Simulation summary

| formula | symmetry | case | theory | remark | surface energy [J/m2] |
|---|---|---|---|---|---|
| Li2PdAl | F-43m | (110) surface | r2SCAN | - | 1.03 |
| NaLi6Pb8Cl24 | P-1 | (0 1 -2) surface plane | r2SCAN | perhaps lowered by a distortion | 0.19 |
| NiCu16ZnGe6 | Pm | (1 0 1) surface plane, no spin | r2SCAN | - | 1.12 |
| Ni3AuN | P63/mmc | (0001) surface plane, no spin | r2SCAN | - | 1.45 |
| WSeS | P31c | (10-13) surface plane | r2SCAN+rVV10 | may be polar | 1.05 |
| KSrCaNF2 | P21/m | (1 1 -2) surface plane | r2SCAN | - | 0.46 |
| Sc3HfOs8 | P3m1 | (11-20) surface plane | r2SCAN | - | 2.68 |
| InCl | Pm-3m | (3 1 0) surface plane | r2SCAN+rVV10 | perhaps lowered by a distortion | 0.19 |